{"compound": "OH-terminated α-cristobalite SiO2(101), 4.9 single SiOH/nm²", "system": "reaction O-Sb(OEt)2* + H2S → O-Sb(OEt)(SH)* + EtOH (co-reactant's ligand exchange; following O-H* + Sb(OEt)3 → O-Sb(OEt)2* + EtOH; the grafted Sb is bonded to one O of the surface), in-plane supercell area 1.63 nm²", "method": "r2SCAN+rVV10", "transition-state interatomic distance of the H–O bond made in the reaction [angstrom]": 1.13, "transition-state interatomic distance of the Sb–S bond made in the reaction [angstrom]": 3.34, "transition-state interatomic distance of the S–H bond broken in the reaction [angstrom]": 1.74, "transition-state interatomic distance of the Sb–O bond broken in the reaction [angstrom]": 2.09, "lower limit of the transition-state imaginary frequency [cm⁻¹]": 76}